* MnIr(110) (P4/mmm)/CdSe(11-20) (P6_3mc) stack: r²SCAN+rVV10 (remark: this method failed a lab check: work of separation) interfacial work of separation 2.10 J/m2
* AlInP2(100) (P-4m2) [zincblende (110)] deposited on AlInAs2(100) (P-4m2) [zincblende (110)]: DFT-HSE06 (remark: not checked against measurements) barrier height for holes going from AlInP2 to AlInAs2 -0.57 eV, barrier height for electrons going from AlInAs2 to AlInP2 0.21 eV
* PbS(100) (Fm-3m)/CaPdF6(11-20) (R-3) stack: r²SCAN+rVV10 interfacial work of separation 1.04 J/m2, shortest distance across the interface 2.23 Å, interface dipole -2.45 eV
* InGaP2(100) (P-4m2) [zincblende (110)]/AlInAs2(100) (P-4m2) [zincblende (110)] stack: r²SCAN+rVV10 interfacial work of separation 1.89 J/m2, minimum film–substrate interatomic distance 2.38 Å, interface dipole 0.15 eV
* Re(10-11) (P6_3/mmc)/SeO2(100) (P4_2/mbc) stack: r²SCAN+rVV10 (remark: this method failed a lab check: work of separation) interfacial work of separation 3.82 J/m2
* SrHCl(001) (P4/nmm) deposited on AlSb(100) (F-43m): r²SCAN+rVV10 with HSE06 band edges barrier height for holes going from SrHCl to AlSb -2.25 eV, barrier height for electrons going from AlSb to SrHCl 1.24 eV
* TiN on AlGaSb2(001): DFT-r2SCAN interfacial energy γ 1.60 J/m2
* I-4 ZnAl2Se4(100) on P63mc InN(10-10): r²SCAN+rVV10 with HSE06 band edges barrier height for holes going from ZnAl2Se4 to InN -0.24 eV, barrier height for electrons going from InN to ZnAl2Se4 2.31 eV
* Cd(0001) deposited on TiO2-terminated cubic perovskite-structured BaTiO3(001): r²SCAN+rVV10 interfacial separation 2.58 Å
* film of TaRh3 on ZnO(0001): r²SCAN with HSE06 band edges (remark: this method failed its lab check) Ec − EF at the interface -0.41 eV, EF − Ev at the interface 2.91 eV
* P2O5(100) (Pnma) deposited on ZnSe(110) (F-43m): r²SCAN+rVV10 with HSE06 band edges barrier height for holes going from P2O5 to ZnSe -4.91 eV, barrier height for electrons going from ZnSe to P2O5 0.36 eV
* VFeSb(110) (F-43m)/ZrO2(110) (Pca2_1) stack: r²SCAN+rVV10 interfacial work of separation 1.71 J/m2, shortest distance across the interface 1.73 Å, interface dipole 1.34 eV
* Pnma BaCu2S2(101) on R-3m NaYS2(0001): r²SCAN+rVV10 with HSE06 band edges barrier height for holes going from BaCu2S2 to NaYS2 2.09 eV, barrier height for electrons going from NaYS2 to BaCu2S2 0.94 eV
* Au(111) deposited on V-terminated 211 MAX-structured V2AlC(0001): r²SCAN+rVV10 interfacial separation 2.19 Å
* a-HfO2 with an In overlayer: DFT-r2SCAN (remark: a learned potential made the glass) Φm of the separated electrode 3.902 eV, unrelaxed W_sep 0.403 J/m2
* As substituting for Si at the Pt2Si(001)/Si(001) interface, 1.69×10¹⁴ cm⁻²: DFT-r2SCAN (remark: the Fermi level reaches a band edge; an idealized interface; this method failed its lab check) ΔSBH for electrons (doped − undoped) -0.18 eV
* Zr5Si3(0001) (P6_3/mcm)/ZnS(0001)A (P6_3mc) [4H polytype] interface: r²SCAN+rVV10 with HSE06 band edges (remark: this method failed a lab check: a barrier's change between two metals on one substrate) Ec − EF at the interface 1.06 eV, EF − Ev at the interface 2.38 eV
* PtCoO2(0001) (R-3m)/CuBSe2(110) (I-42d) interface: r²SCAN+rVV10 with HSE06 band edges (remark: this method failed a lab check: a barrier's change between two metals on one substrate) Ec − EF at the interface 1.42 eV, EF − Ev at the interface 0.92 eV
* K0.5Ag0.5Ta0.25Nb0.75O3/KTa0.75Nb0.25O3 interface, strained to NaTaO3 (001): a dielectric-dependent hybrid+SOC barrier height for holes going from K0.5Ag0.5Ta0.25Nb0.75O3 to KTa0.75Nb0.25O3 0.711 eV, calculated band gap of K0.5Ag0.5Ta0.25Nb0.75O3 2.638 eV, calculated band gap of KTa0.75Nb0.25O3 3.581 eV
* Pd3Sn(111) (Pm-3m)/Ge4As2Te7(0001) (R-3m) stack: r²SCAN+rVV10 (remark: this method failed a lab check: work of separation) interfacial work of separation 1.09 J/m2
* P4/nmm LaCuOS(001) on I-4 Cu2ZnGeTe4(001): r²SCAN+rVV10 with HSE06 band edges barrier height for holes going from LaCuOS to Cu2ZnGeTe4 -0.58 eV, barrier height for electrons going from Cu2ZnGeTe4 to LaCuOS 1.89 eV
* Ti(0001) (P6_3/mmc)/CdSe(110) (F-43m) interface: r²SCAN+rVV10 with HSE06 band edges (remark: this method failed a lab check: a barrier's change between two metals on one substrate) Ec − EF at the interface -0.39 eV, EF − Ev at the interface 1.78 eV
* Sc2O3(100) (Ia-3) deposited on Ca2ZnN2(001) (I4/mmm): r²SCAN+rVV10 with HSE06 band edges barrier height for holes going from Sc2O3 to Ca2ZnN2 -3.41 eV, barrier height for electrons going from Ca2ZnN2 to Sc2O3 0.67 eV
* a-SiO2 with a Tl overlayer: r²SCAN with HSE06 band edges (remark: a learned potential made the glass; doubtful) EF − Ev at the interface 5.637 eV
* film of ScNi on c-BN(001): DFT-r2SCAN interfacial energy γ 2.51 J/m2
* Sb(0001) deposited on bixbyite-structured Sc2O3(110): r²SCAN+rVV10 interfacial separation 2.22 Å
* MoB(001) (I4_1/amd)/RuSb2(101) (Pnnm) interface: r²SCAN+rVV10 with HSE06 band edges (remark: this method failed a lab check: a barrier's change between two metals on one substrate) Ec − EF at the interface 0.46 eV, EF − Ev at the interface 0.06 eV
* Si(111)/NiSi(101) heterointerface with Al atoms occupying Si sites, 1.95×10¹⁴ cm⁻²: DFT-HSE06 (remark: an idealized interface; the same calculation in r2SCAN failed its lab check) energy difference ΔE for Si-site substitution in bulk-like Si, measured from the main interface site 1.72 eV, energy change on moving the impurity from the main interface site to a substitutional site in the third atomic layer of Si 1.39 eV, energy change on moving the impurity from the main interface site to the Si site in the first atomic layer of NiSi 0.14 eV, E(Si site, NiSi atomic layer 3) − E(main interface site) 0.00 eV, energy difference ΔE (Si site in the bulk-like region of NiSi minus main interfacial site) 0.29 eV
* TiSi2(010) (Fddd)/Fe2B(211) (I4/mcm) stack: r²SCAN+rVV10 interfacial work of separation 3.45 J/m2, shortest distance across the interface 2.06 Å, contact potential difference Φ(TiSi2) − Φ(Fe2B) -0.20 eV
* InP0.75Sb0.25/CdS0.625Se0.375 on CdS0.3125Se0.6875(110): HSE06+SOC barrier height for holes going from InP0.75Sb0.25 to CdS0.625Se0.375 1.089 eV, calculated band gap of InP0.75Sb0.25 0.701 eV, calculated band gap of CdS0.625Se0.375 1.667 eV
* ZrN(100) (Fm-3m)/PdGa(100) (P2_13) stack: r²SCAN+rVV10 interfacial work of separation 1.86 J/m2, shortest distance across the interface 2.35 Å, contact potential difference Φ(ZrN) − Φ(PdGa) -2.39 eV
* CdSnP2(110) (I-42d) deposited on InGaAs2(112) (P-4m2) [zincblende (110)], lattice match 2: r²SCAN+rVV10 (remark: not checked against measurements) barrier height for holes going from CdSnP2 to InGaAs2 -0.36 eV, barrier height for electrons going from InGaAs2 to CdSnP2 0.24 eV